First-principles data

Q: What does DFT-PBEsol give for TiSiO4 (titanium orthosilicate) (space group P21)?
A: The average distance from the Ti site to its 4 nearest neighbors is 1.795 Å.